crystal; space group; case; functional; result
wurtzite BeO; P63mc; -3% uniaxial strain along [0001]; PBEsol; "energy relative to the unstrained cell 9.019 meV/atom; uniaxial stress, positive in tension -13.57 GPa"
MnRu₂Co; #44; -; PET-OMat-S (machine-learned potential); volume 12.9 Å³ per atom